Simulation summary

[r2SCAN+D3(BJ)-ATM] trigonal Sc2Zn2O5 (space group P-3m1, No. 164), (10-10) surface, 5.5 Å thick film: E_vac − E_VBM = 6.6 eV
[HSE06] Ga2AlSb3 (space group P63mc), (10-10) surface, 7.5 Å film: E_vac − E_VBM = 5.0 eV
[HSEsol] RuCoPbO6 (space group P312), (11-20) surface, 5.0 Å film (remark: doubtful: this k-mesh is coarse for a metal): E_vac − E_VBM = 7.2 eV
[HISS] monoclinic YWO4 (space group C2/c, No. 15), (010) surface, 10.9 Å thick film: E_vac − E_VBM = 3.6 eV